First-principles data

Compound & Space group & Theory & Result \\
\hline
NaAsN2 & I-42d, No. 122 & DFT-r2SCAN & ΔE_f -0.1 eV/atom \\
BiHg3Se4Br & P63mc, No. 186 & r²SCAN+rVV10 & cell volume per atom 28 A^3/atom \\